clean Cu(100), ordered monolayer of the thiol C12H23F3S (R-SH → RS* + ½ H2, R = 12,12,12-trifluorododecyl), 3.94 molecules per nm², 1 per cell by optB88-vdW on rev-vdW-DF2 geometries (remark: this kind of calculation missed its lab check; without the metal adatoms that real thiolates bind; such changes were mostly too negative; noisy by about 0.05 eV) → work function change upon coating -0.34 eV
bare Ru(0001), ordered monolayer of the alkyne C14H26 (R-C≡CH → RCC* + ½ H2, R = dodecyl), 4.54 molecules per nm², 2 per cell by r²SCAN+rVV10 on rev-vdW-DF2 geometries (remark: this kind of calculation missed its lab check; such changes were mostly too negative) → work function change upon coating -1.42 eV
bare (100)-oriented TiN surface, ordered monolayer of the thiol C4H10S (R-SH → RS* + ½ H2, R = butyl), 4.48 molecules per nm², 2 per cell by rev-vdW-DF2 (remark: this kind of calculation missed its lab check; such changes were mostly too negative) → work function change upon coating 0.86 eV
bare anatase TiO2(101) slab, ordered monolayer of the sulfonic acid C4H10O3S (R-SO3H → RSO3* + H*, R = butyl, H* on a surface anion), 3.45 molecules per nm², 2 per cell by optB88-vdW on rev-vdW-DF2 geometries (remark: this kind of calculation missed its lab check; such changes were mostly too negative) → work function change upon coating (vacuum level shift, no band bending) -1.00 eV
clean W(110), ordered monolayer of the phosphonic acid C4H11O3P (R-PO(OH)2 → RPO3H* + ½ H2, R = butyl), 3.54 molecules per nm², 1 per cell by BEEF-vdW on rev-vdW-DF2 geometries (remark: this kind of calculation missed its lab check; such changes were mostly too negative) → work function change upon coating -2.16 eV
bare monoclinic WO3(001), ordered monolayer of the thiol C10H5F17S (R-SH → RS* + H*, R = 1H,1H,2H,2H-perfluorodecyl, H* on a surface anion), 3.69 molecules per nm², 2 per cell by optB88-vdW on rev-vdW-DF2 geometries (remark: this kind of calculation missed its lab check; such changes were mostly too negative; protons moved, so the layer isn't quite the equation's product) → work function change upon coating (vacuum level shift, no band bending) -0.46 eV
bare monoclinic HfO2(-111), ordered monolayer of the phosphonic acid C12H27O3P (R-PO(OH)2 → RPO3H* + H*, R = dodecyl, H* on a surface anion), 4.58 molecules per nm², 2 per cell by rev-vdW-DF2 (remark: this kind of calculation missed its lab check; such changes were mostly too negative; a proton has passed between the heads, so the equation gives their average form) → work function change upon coating (vacuum level shift, no band bending) -1.31 eV
bare (111)-oriented Cu2O surface, ordered monolayer of the thiol C7H8S (R-SH → RS* + H*, R = benzyl, H* on a surface anion), 4.84 molecules per nm², 3 per cell by BEEF-vdW on rev-vdW-DF2 geometries (remark: this kind of calculation missed its lab check; such changes were mostly too negative; a non-stoichiometric surface may be more stable; the molecules pull a cation off the surface, and may etch it) → work function change upon coating (vacuum level shift, no band bending) -1.43 eV
α-SiO2(0001) (quartz) bearing 9.7 geminal Si-OH groups per nm², ordered monolayer of the silanetriol C12H25F3O3Si (O-H* + R-Si(OH)3 → O-Si(OH)2R* + H2O, R = 12,12,12-trifluorododecyl), 4.87 molecules per nm², 1 per cell by r²SCAN+rVV10 on rev-vdW-DF2 geometries (remark: this kind of calculation missed its lab check; such changes were mostly too negative; the silanes aren't cross-linked; includes a rearrangement of the surface) → work function change upon coating (vacuum level shift, no band bending) 0.40 eV
hydroxyl-covered (0001) plane of α-phase Al2O3 with 15.3 × 10¹⁴ bridging OH groups per cm², ordered monolayer of the aminosilane C22H49NSi (O-H* + R-SiMe2(NMe2) → O-SiMe2R* + HNMe2, R = octadecyl), 3.41 molecules per nm², 2 per cell by r²SCAN+rVV10 on rev-vdW-DF2 geometries (remark: this kind of calculation missed its lab check; such changes were mostly too negative) → work function change upon coating (vacuum level shift, no band bending) 0.57 eV
clean Co(0001), ordered monolayer of the alcohol C4H10O (R-OH → RO* + ½ H2, R = butyl), 3.81 molecules per nm², 1 per cell by r²SCAN+rVV10 on rev-vdW-DF2 geometries (remark: this kind of calculation missed its lab check; such changes were mostly too negative) → work function change upon coating -1.86 eV
clean Mo(110), ordered monolayer of the carboxylic acid C11H5F17O2 (R-COOH → RCOO* + ½ H2, R = 1H,1H,2H,2H-perfluorodecyl), 3.58 molecules per nm², 1 per cell by BEEF-vdW on rev-vdW-DF2 geometries (remark: this kind of calculation missed its lab check; such changes were mostly too negative; a carboxylate has bent over, and binds through its carbon too) → work function change upon coating 0.93 eV
β-Si3N4(0001) terminated with 6.0 OH nm⁻² and 6.0 NH nm⁻², ordered monolayer of the aminosilane C16H21NSi (O-H* + R-SiMe2(NMe2) → O-SiMe2R* + HNMe2, R = biphenyl-4-yl), 2 molecules per nm², 1 per cell by rev-vdW-DF2 (remark: this kind of calculation missed its lab check; such changes were mostly too negative) → work function change upon coating (vacuum level shift, no band bending) -1.20 eV
clean Ta(110), ordered monolayer of the thiol C8H18S (R-SH → RS* + ½ H2, R = octyl), 3.72 molecules per nm², 2 per cell by BEEF-vdW on rev-vdW-DF2 geometries (remark: this kind of calculation missed its lab check; such changes were mostly too negative) → work function change upon coating -2.05 eV